DFT results

Task: estimate the r2SCAN meta-GGA result for hexagonal SiC (4H, P6₃mc) with 1.0×10²¹ As atoms/cm³ occupying 2.08% of the C positions (periodic array of neutral dopants, site beside 4 Si (hexagonal), at the undoped r2SCAN lattice, site symmetry 3m) (remark: not checked against measurements; another form is close in energy, and other methods may prefer it).
Answer: ⟨dNN⟩ around As 2.200 Å, distance from As to its closest neighboring atom 2.198 Å, d_max(As–NN) 2.208 Å, As off-centering distance 0.00 Å, mean radius R1 of the replaced atom's first coordination shell in the dopant-free host 1.886 Å and average linear lattice strain if the cell were allowed to relax 0.521 %